Computed values

Task: estimate the HSE result for a complex of scandium replacing silicon and magnesium replacing silicon (Sc_{Si}–Mg_{Si}) in 4H-silicon carbide (4H polytype, charge -1, spin 1, on the hexagonal site of Si and the quasi-cubic site of Si, about C1 symmetry, nucleus: Si with 4 C at 1.81 to 1.89 Å, 1.81 Å from the atom with the most spin) (remark: the ground state is unsure; the isotropic part lacks core polarization).
Answer: isotropic hyperfine interaction with the ²⁹Si nucleus 13.8 MHz and anisotropic ²⁹Si hyperfine constant b (A∥ = a + 2b) 0.27 MHz